DFT results

## IrN4F2 [I41/a], (110) slab
PET-MAD results
adsorption energy of whole H2 by a learned potential, which relaxed the structures: -0.20 eV

## Heusler Ni2MnSn [Fm-3m], (110) slab
PET-MAD results
adsorption energy of whole H2 by a learned potential, which relaxed the structures: -0.94 eV